Computed values

Q: What does r²SCAN+rVV10 give for the band of the bend of OH bonded to Si (mixed with the antisymmetric N-C stretch of CH3 bonded to N; rock of CH3 bonded to N; the higher in wavenumber of 2 such; 2 modes per cell) at the reacting site before the step O-H* + O-Hf(C5H5)(NMe2)2* → (O)2Hf(C5H5)(NMe2)* + HNMe2 (earlier: HfCp(NMe2)3 binds at O-H and loses NMe2 as HNMe2) on amorphous SiO2 with 4.1 OH per nm² (1.5 nm² cell) (remark: not checked against measurements; one small patch, and a learned potential made the glass)?
A: The absolute IR intensity A per cell (E-field perpendicular to the surface) is 28 km/mol.